With r2SCAN+rVV10 with HSE06 band edges, we obtain for the TeO3 (01-12)/Te2O5 (001) heterojunction a valence offset (film less substrate) of -0.828 eV and a conduction offset (film less substrate) of -1.02 eV.
Calculations on Im-3m Li(110) on I4/mcm W5Si3(110), fit 2 with r2SCAN+rVV10 yield a work of separation of 2.35 J/m², a shortest distance across of 2.46 Å and a contact potential of -1.64 eV.
With r2SCAN+rVV10 with HSE06 band edges, we obtain for the ScCl3 (0001)/WSe2 (0001) heterojunction a valence offset (film less substrate) of -3.85 eV and a conduction offset (film less substrate) of -0.114 eV.
With r2SCAN, we obtain for L12 ScGa3 (partner: Mg(0001), face: (1 1 1)) a work of adhesion to Mg(0001) by r2SCAN of 1.42 J/m².
Calculations on RbYS2 (10-14)/AlInAs2 (100) [zincblende (110)] with r2SCAN+rVV10 yield a work of separation of 0.672 J/m², a shortest distance across of 2.31 Å and an interface dipole of -1.66 eV.
Calculations on zinc-blende BN (110)/SiO2 (110) (I-42d) with r2SCAN+rVV10 yield a shortest distance across of 1.43 Å.
Calculations on a Co2MnSi (110)/Ge (110) Schottky contact with r2SCAN+rVV10 with HSE06 band edges (remark: this method failed a lab check: a barrier's change between two metals on one substrate) yield an electron barrier of 0.455 eV and a hole barrier of 0.216 eV.
Calculations on P4132 Ta3Al2C(110) on Fm-3m K2PdCl6(110) with r2SCAN+rVV10 (remark: this method failed a lab check: work of separation) yield a work of separation of 2.05 J/m².
With r2SCAN+rVV10, we obtain for SrHfO3 (010)/Ba2ZnAs2 (110) a work of separation of 0.821 J/m², a shortest distance across of 2.66 Å and an interface dipole of 0.571 eV.
Calculations on MoSi2 (001)/AgScO2 (01-12) with r2SCAN+rVV10 (remark: this method failed a lab check: work of separation) yield a work of separation of 1.99 J/m².
Calculations on BeTe (110)/CuInS2 (110) with r2SCAN+rVV10 yield a work of separation of 1.33 J/m², a shortest distance across of 2.07 Å and an interface dipole of -0.0120 eV.
With dielectric-dependent PBE0, we obtain for amorphous Ga2Ge2O7 on GaN (remark: a learned potential made the glass) a theoretical insulator gap of 5.70 eV.
Calculations on RbLuO2 (10-14)/InP (110) with r2SCAN+rVV10 yield a work of separation of 0.547 J/m², a shortest distance across of 2.13 Å and an interface dipole of -1.99 eV.
Calculations on NdSF (001)/Si (100) with r2SCAN+rVV10 yield a shortest distance across of 2.32 Å and an interface dipole of -0.425 eV.
Calculations on ZnGeAs2 (101)/TiPtGe (110) with r2SCAN+rVV10 yield a work of separation of 1.96 J/m², a shortest distance across of 2.43 Å and an interface dipole of 0.422 eV.
Calculations on PtSb (10-10)/SnO2 (100) with r2SCAN+rVV10 (remark: this method failed a lab check: work of separation) yield a work of separation of 0.537 J/m².
With r2SCAN, we obtain for Ag7Sn (Fm-3m) a volume of 18.0 Å³/atom.
With r2SCAN+rVV10, we obtain for Fd-3m C(110) on C2/m As2Te3(100), fit 2 a shortest distance across of 2.04 Å.
With r2SCAN+rVV10, we obtain for Ir (111) on a corundum-structured In2O3 (01−12) substrate (remark: this method failed a lab check: a work of adhesion's change between two substrates) a work of separation of 2.09 J/m², a work of adhesion (at most twice the metal's surface energy) of 2.09 J/m² and a contact angle of 106 degrees.
Calculations on W (110) on a Sr-terminated SrHfO3 (101) substrate with r2SCAN+rVV10 (remark: this method failed a lab check: a work of adhesion's change between two substrates) yield a work of separation of 1.19 J/m², a work of adhesion (at most twice the metal's surface energy) of 1.19 J/m² and a contact angle of 134 degrees.
Calculations on NbSe2 (0001)/InP (110) with r2SCAN+rVV10 (remark: this method failed a lab check: work of separation) yield a work of separation of 0.345 J/m².
With HSE06 with spin–orbit coupling, we obtain for GaAs/In0.9375Ga0.0625P on GaAs(001) an electron barrier from the first layer into the second of -0.151 eV, a hole barrier from the first layer into the second of 0.301 eV, a theoretical first layer's gap of 1.30 eV and a theoretical second layer's gap of 1.45 eV.
With r2SCAN+rVV10, we obtain for P21/c Ba3P14(010) on Pa-3 MgSe2(100) a work of separation of 0.440 J/m², a shortest distance across of 2.27 Å and an interface dipole of -0.152 eV.
With r2SCAN+rVV10 with HSE06 band edges, we obtain for the V2O5 (001)/hexagonal CdS (10-10) heterojunction a valence offset (film less substrate) of -2.12 eV and a conduction offset (film less substrate) of -1.47 eV.